DFT results

The reaction C2H5S2* → C2H5S* + S* at a full inhibitor layer of 1,2-ethanedithiol (bound by ethanedithiol → C2H5S2* + ½ H2; 3.4 per nm²) on bare W(110) (1.48 nm² cell) was studied in rev-vdW-DF2//r2SCAN+rVV10 (remark: r2SCAN+rVV10 missed its lab check on layers' densities and losses; the products may lie far above their lowest places), where its reaction energy (to the adsorbed products) equals -0.72 eV. Within r2SCAN+rVV10, the reaction [C6H6N]* + Si(NCO)4 → NCO* + [C6H6N]Si(NCO)3 at a full inhibitor layer of aniline (bound by aniline → C6H6N* + ½ H2; 5.4 per nm²) on clean Cu(111) (1.48 nm² supercell) (remark: not checked against measurements; a surface atom is drawn up, over an unknown barrier) is found to have a reaction energy (from the separated reactants to the adsorbed products) of 0.83 eV. The reaction [C6H6N]* + MoCl5 → Cl* + [C6H6N]MoCl4 at a full inhibitor layer of aniline (bound by aniline + OH* → C6H6N* + H2O; 3.3 per nm²), less one molecule per cell, on hydroxylated (0001) surface of hexagonal La₂O₃ with 10.0 OH groups per nm² (1.20 nm² supercell) was studied in r2SCAN+rVV10 (remark: not checked against measurements; in the adsorbed product the ligand only bridges to the surface; the slab has a lower form; the surface has many forms, and lower ones may exist), where its reaction energy (from the separated reactants to the adsorbed products) equals -1.91 eV. Within optB88-vdW//r2SCAN+rVV10, the reaction Ru(acac)2* + H2 → RuH(acac)* + Hacac on amorphous Ta2O5 with 4.7 OH per nm², carrying the product of O-H* + Ru(acac)3 → O-Ru(acac)2* + Hacac (1.27 nm² supercell) (remark: not checked against measurements; a structure isn't fully relaxed; one patch of a glass that a learned potential made; the slab has a lower form) is found to have a reaction energy (from the separated reactants to the adsorbed products) of 0.65 eV and a reaction energy (from the separated reactants to the separated products) of 1.38 eV. The reaction MoCl5 → MoCl3* + Cl* + Cl* (in which further bonds part too) on OH-terminated wurtzite ZnO(0001) with a bridging hydroxyl density of 5.6 nm⁻² (1.08 nm² supercell) was studied in HSE06-D3(BJ)//r2SCAN+rVV10 (remark: not checked against measurements; other bonds change too; the polar slab has an unscreened field), where its reaction energy (from the separated reactants to the adsorbed products, with the surface annealed) equals -6.46 eV. Within ωB97M-V//r2SCAN+rVV10, the reaction F* + Hf(MeCp)2Me(OMe) → Me* + Hf(MeCp)2F(OMe) (Hf(MeCp)2Me(OMe) = methoxo(methyl)bis(methylcyclopentadienyl)hafnium) on a-Al₂O₃ with 7.2 F/nm² (2.22 nm² supercell) (remark: not checked against measurements; one patch of a glass that a learned potential made; other bonds change too; the slab has a lower form) is found to have a reaction energy (from the separated reactants to the separated products) of -0.02 eV and a desorption energy of the gaseous product of 1.29 eV. Within r2SCAN+rVV10, the reaction [C6H6N]* + HfCl4 → Cl* + [C6H6N]HfCl3* at a full inhibitor layer of aniline (bound by aniline → C6H6N* + ½ H2; 3.9 per nm²) on 0.50 ML O/Mo(110) in the (2×1) phase (3-fold hollow sites) (1.82 nm² supercell) (remark: not checked against measurements) is found to have a reaction energy (from the separated reactants to the adsorbed products) of -1.02 eV and a reaction energy (from the separated reactants to the separated products) of 1.52 eV. The reaction [C2H5O]* + Mo(cht)(CO)3 → [C2H5O]Mo(cht)(CO)2* + CO (Mo(cht)(CO)3 = tricarbonyl(cycloheptatriene)molybdenum) at a full inhibitor layer of ethanol (bound by EtOH → C2H5O* + ½ H2; 6.7 per nm²), less one molecule per cell, on bare TiN(100) (1.78 nm² cell) was studied in rev-vdW-DF2//r2SCAN+rVV10 (remark: not checked against measurements; a spectator ligand has slipped on or left its metal), where its reaction energy (from the separated reactants to the adsorbed products) equals 1.62 eV and its reaction energy (from the separated reactants to the separated products) equals 2.04 eV. Within r2SCAN+rVV10, the reaction Ru(tmm)(CO)3 → Ru(tmm)(CO)2* + CO (Ru(tmm)(CO)3 = tricarbonyl(trimethylenemethane)ruthenium) at a full inhibitor layer of (dimethylamino)trimethylsilane (bound by SiMe3(NMe2) + H* → SiC3H9* + C2H7N; 3.4 per nm²), less one molecule per cell, on Si(100)-(2×1), with one OH and one H on each dimer, and every OH on the same side of the row (1.18 nm² cell) (remark: not checked against measurements) is found to have a reaction energy (from the separated reactants to the adsorbed products) of 1.19 eV and a reaction energy (from the separated reactants to the separated products) of 1.21 eV. The reaction Ru(EtCp)2 → C14H17Ru* + H* (by C-H scission; Ru(EtCp)2 = bis(ethylcyclopentadienyl)ruthenium) at a full inhibitor layer of (dimethylamino)trimethylsilane (bound by SiMe3(NMe2) + H* → SiC3H9* + C2H7N; 2.7 per nm²), less one molecule per cell, on model native oxide of Mo: a-MoO₃, 4.1 OH nm⁻² (1.46 nm² supercell) was studied in r2SCAN+rVV10 (remark: not checked against measurements; a surface atom is drawn up, over an unknown barrier; one patch of a glass that a learned potential made), where its reaction energy (from the separated reactants to the adsorbed products) equals -0.19 eV. The reaction OctPO3H2* → OctPO3H2 at a full inhibitor layer of octylphosphonic acid (bound by OctPO3H2 + OH* → PC8H17O3* + H* + H2O; 5.0 per nm²) on a-HfO₂ with an OH site density of 6.7 sites/nm² (1.19 nm² supercell) was studied in HSE06-D3(BJ)//r2SCAN+rVV10 (remark: r2SCAN+rVV10 missed its lab check on layers' densities and losses; one patch of a glass that a learned potential made), where its reaction energy (to the separated products) equals 2.42 eV. The reaction O-H* + HfCl4 → O-HfCl3* + HCl at a full inhibitor layer of 3-hexyne (bound by hexyne + H* → C6H11*; 2.8 per nm²) on Cu2O(100) with 5.6 bridging OH per nm² (a model of copper's native oxide) (1.43 nm² cell) was studied in r2SCAN+rVV10 (remark: not checked against measurements), where its reaction energy (from the separated reactants to the separated products) equals -0.83 eV. The reaction O-H* + Ru(PhEt)(Et-chd) → O-Ru(Et-chd)(PhEt·H)* (Ru(PhEt)(Et-chd) = (1-ethyl-1,4-cyclohexadiene)(ethylbenzene)ruthenium) on α-cristobalite SiO2(101) with 4.9 single silanols per nm² (1.63 nm² cell) was studied in r2SCAN+rVV10 (remark: not checked against measurements), where its reaction energy (from the separated reactants to the adsorbed products, with the surface annealed) equals -0.33 eV. Within rev-vdW-DF2//r2SCAN+rVV10, the reaction O-H* + Mo(NtBu)2(NMe2)2 → O-Mo(NtBu)2(NMe2)* + HNMe2 (Mo(NtBu)2(NMe2)2 = bis(tert-butylimido)bis(dimethylamido)molybdenum) on amorphous-like RuO₂ layer on Ru(0001) with 3.8 surface OH per nm² (modelling Ru's native oxide) (1.57 nm² supercell) (remark: not checked against measurements; its electronic state is in doubt; one patch of a glass that a learned potential made) is found to have a reaction energy (from the separated reactants to the adsorbed products) of -2.50 eV, a reaction energy (from the separated reactants to the separated products) of -1.88 eV and a desorption energy of the gaseous product of 0.62 eV. Within r2SCAN+rVV10, the reaction [C6H6N]* + MoCl5 → Cl* + [C6H6N]MoCl4* at a full inhibitor layer of aniline (bound by aniline → C6H6N* + ½ H2; 4.0 per nm²) on Ru(0001), with a quarter layer of O in hcp hollows (2×2) (1.76 nm² cell) (remark: not checked against measurements) is found to have a reaction energy (from the separated reactants to the adsorbed products) of -1.32 eV. The reaction Ru(EtCp)(dmpd) → C14H19Ru* + H* (by C-H scission, with the H going to the surface's N; Ru(EtCp)(dmpd) = (2,4-dimethylpentadienyl)(ethylcyclopentadienyl)ruthenium) on bare TaN(100) (cubic, distorted) (1.54 nm² supercell) was studied in optB88-vdW//r2SCAN+rVV10 (remark: not checked against measurements; a structure isn't fully relaxed; its electronic state is in doubt; the ideal slab's distortion is peculiar to this cell), where its reaction energy (from the separated reactants to the adsorbed products, with the surface annealed) equals -2.14 eV.